InGaZnO$_4$ (R3m) containing 1.4×10²¹ cm⁻³ of Nb_Ga defects (11.1% of Ga sites), Ga/Zn layer-ordered crystal, periodic neutral dopants on C$_s$ sites, pristine r2SCAN cell, no SOC | HSE06 on r2SCAN geometries (remark: this method missed its lab check; another form is close in energy, and other methods may prefer it) | Burstein–Moss shift of the undoped host at the same electron concentration in the rigid-band approximation 1.341 eV | rigid-band electron optical effective mass of the undoped host at equal carrier density 0.455 m0 | unscreened ħω_p (undoped host, rigid bands, same electron concentration) 2.03 eV
GaAs (F-43m) with Cd on 1.56% of the Ga sites (3.4×10²⁰ cm⁻³), periodic array of neutral dopants, at the undoped r2SCAN lattice, no spin-orbit coupling | LAK on r2SCAN geometries (remark: the same calculation in HSE06 missed its lab check) | Moss–Burstein shift from rigid-band doping of the pure host to the same hole concentration 0.281 eV | plasma effective mass of holes (undoped host, rigid bands, same carrier density) 0.410 m0 | unscreened Drude plasma frequency of the pure host with equivalent rigid-band hole doping 1.07 eV
bulk GaAs (F-43m) in which 3.12% of the gallium sites are occupied by magnesium (impurity density 6.9×10²⁰ cm⁻³), neutral dopants in a periodic supercell, undoped r2SCAN lattice parameters, without SOC | LAK on r2SCAN geometries (remark: the same calculation in HSE06 missed its lab check) | Moss–Burstein shift from rigid-band doping of the pure host to the same hole concentration 0.415 eV | plasma effective mass of holes (undoped host, rigid bands, same carrier density) 0.426 m0 | unscreened Drude plasma frequency of the pure host with equivalent rigid-band hole doping 1.49 eV
InP (F-43m) with Te on 6.25% of the P sites (1.2×10²¹ cm⁻³), periodic array of neutral dopants, at the undoped r2SCAN+rVV10 lattice, no spin-orbit coupling | DFT-r2SCAN (remark: the same calculation in HSE06 missed its lab check) | Burstein–Moss shift of the undoped host at the same electron concentration in the rigid-band approximation 1.125 eV | rigid-band electron optical effective mass of the undoped host at equal carrier density 0.301 m0 | unscreened ħω_p (undoped host, rigid bands, same electron concentration) 2.37 eV
bulk GaAs (F-43m) in which 3.7% of the gallium sites are occupied by cadmium (impurity density 8.1×10²⁰ cm⁻³), neutral dopants in a periodic supercell, undoped r2SCAN lattice parameters, without SOC | DFT-r2SCAN (remark: the same calculation in HSE06 missed its lab check) | optical band gap widening 0.367 eV | m*$_{opt}$ (holes) 0.427 m0 | ħω_p 1.62 eV
In2O3 (Ia-3) with Sn on 3.12% of the In sites (9.5×10²⁰ cm⁻³), periodic array of neutral dopants, site beside 6 O, at the undoped r2SCAN lattice, site symmetry -3, no spin-orbit coupling | LAK on r2SCAN geometries (remark: the same calculation in HSE06 missed its lab check; another form is close in energy, and other methods may prefer it) | Burstein–Moss shift of the undoped host at the same electron concentration in the rigid-band approximation 1.184 eV | rigid-band electron optical effective mass of the undoped host at equal carrier density 0.392 m0 | unscreened ħω_p (undoped host, rigid bands, same electron concentration) 1.83 eV
InGaZnO$_4$ (R3m) containing 3.1×10²¹ cm⁻³ of Ge_In defects (25% of In sites), ordered uncharged dopants in a crystal with separate gallium and zinc layers, r2SCAN-optimized lattice of the undoped material, spin-orbit effects ignored | LAK on r2SCAN geometries (remark: the same calculation in HSE06 missed its lab check) | Burstein–Moss shift of the undoped host at the same electron concentration in the rigid-band approximation 1.960 eV | rigid-band electron optical effective mass of the undoped host at equal carrier density 0.646 m0 | unscreened ħω_p (undoped host, rigid bands, same electron concentration) 2.56 eV
bulk Ge (Fd-3m) containing Bi_Ge defects at a site fraction of 1.85% (8.1×10²⁰ cm⁻³), non-SOC calculation, ordered array of neutral impurities, host at its undoped r2SCAN lattice constants, conduction band edge defined at L | HSE06 on r2SCAN geometries (remark: this method missed its lab check; the sampled k-points may miss some valleys) | optical bandgap increase of the undoped host with as many excess electrons in a homogeneous neutralizing background 0.474 eV | electron optical effective mass (undoped host, same electron concentration, jellium background) 0.175 m0 | unscreened plasma frequency of the undoped host with the same number of electrons in a jellium background 2.53 eV
bulk InAs (F-43m) in which 1.56% of the arsenic sites are occupied by germanium (impurity density 2.8×10²⁰ cm⁻³), periodically repeated neutral impurity, at the pure host's r2SCAN+rVV10 lattice constants, SOC not included | DFT-r2SCAN (remark: the same calculation in HSE06 missed its lab check) | Moss–Burstein shift from rigid-band doping of the pure host to the same hole concentration 0.247 eV | plasma effective mass of holes (undoped host, rigid bands, same carrier density) 0.468 m0 | unscreened Drude plasma frequency of the pure host with equivalent rigid-band hole doping 0.904 eV
bulk InAs (F-43m) in which 3.7% of the indium sites are occupied by silicon (impurity density 6.6×10²⁰ cm⁻³), periodically repeated neutral impurity, at the pure host's r2SCAN+rVV10 lattice constants, SOC not included | DFT-r2SCAN (remark: the same calculation in HSE06 missed its lab check; the sampled k-points may miss some valleys) | optical bandgap increase of the undoped host with as many excess electrons in a homogeneous neutralizing background 1.438 eV | electron optical effective mass (undoped host, same electron concentration, jellium background) 0.238 m0 | unscreened plasma frequency of the undoped host with the same number of electrons in a jellium background 1.95 eV
bulk Ge (Fd-3m) containing Sb_Ge defects at a site fraction of 0.781% (3.4×10²⁰ cm⁻³), non-SOC calculation, ordered array of neutral impurities, host at its undoped r2SCAN lattice constants, conduction band edge defined at L | TASK on r2SCAN geometries (remark: the same calculation in HSE06 missed its lab check; the sampled k-points may miss some valleys) | optical bandgap increase of the undoped host with as many excess electrons in a homogeneous neutralizing background 0.370 eV | electron optical effective mass (undoped host, same electron concentration, jellium background) 0.149 m0 | unscreened plasma frequency of the undoped host with the same number of electrons in a jellium background 1.78 eV
ZnO (space group P6_3mc) doped with 8.8×10²⁰ cm⁻³ of H replacing 2.08% of the O atoms, ordered doping, neutral 3m-symmetry centers, lattice parameters constrained to undoped r2SCAN values, excluding spin-orbit coupling | TASK on r2SCAN geometries (remark: the same calculation in HSE06 missed its lab check; another form is close in energy, and other methods may prefer it) | Burstein–Moss shift of the undoped host at the same electron concentration in the rigid-band approximation 1.097 eV | rigid-band electron optical effective mass of the undoped host at equal carrier density 0.432 m0 | unscreened ħω_p (undoped host, rigid bands, same electron concentration) 1.68 eV
bulk GaAs (F-43m) in which 1.56% of the gallium sites are occupied by germanium (impurity density 3.4×10²⁰ cm⁻³), neutral dopants in a periodic supercell, undoped r2SCAN lattice parameters, without SOC | DFT-r2SCAN (remark: the same calculation in HSE06 missed its lab check) | Burstein–Moss shift of the undoped host at the same electron concentration in the rigid-band approximation 0.667 eV | rigid-band electron optical effective mass of the undoped host at equal carrier density 0.176 m0 | unscreened ħω_p (undoped host, rigid bands, same electron concentration) 1.64 eV
bulk Ge (Fd-3m) containing Tl_Ge defects at a site fraction of 0.781% (3.4×10²⁰ cm⁻³), non-SOC calculation, ordered array of neutral impurities, host at its undoped r2SCAN lattice constants, conduction band edge defined at L | DFT-r2SCAN (remark: the same calculation in HSE06 missed its lab check) | optical gap widening in a charged cell of the undoped host with as many holes and a uniform negative background 0.425 eV | Drude effective mass of the pure host with as many valence-band holes on a homogeneous negative background 0.267 m0 | bare plasma energy of the undoped host with the same number of holes in jellium 1.33 eV
bulk GaAs (F-43m) in which 1.56% of the arsenic sites are occupied by sulfur (impurity density 3.4×10²⁰ cm⁻³), neutral dopants in a periodic supercell, undoped r2SCAN lattice parameters, without SOC | TASK on r2SCAN geometries (remark: the same calculation in HSE06 missed its lab check; the sampled k-points may miss some valleys) | optical bandgap increase of the undoped host with as many excess electrons in a homogeneous neutralizing background 0.584 eV | electron optical effective mass (undoped host, same electron concentration, jellium background) 0.188 m0 | unscreened plasma frequency of the undoped host with the same number of electrons in a jellium background 1.59 eV
SnO$_2$:W (P42/mnm, 6.25% of the Sn sublattice, [W] = 1.7×10²¹ cm⁻³), neutral dopants in a periodic supercell, undoped r2SCAN lattice parameters, without SOC | DFT-r2SCAN (remark: the same calculation in HSE06 missed its lab check; dopant states pin the Fermi level, so the carrier count is an estimate) | Burstein–Moss shift of the undoped host at the same electron concentration in the rigid-band approximation 1.319 eV | rigid-band electron optical effective mass of the undoped host at equal carrier density 0.382 m0 | unscreened ħω_p (undoped host, rigid bands, same electron concentration) 1.82 eV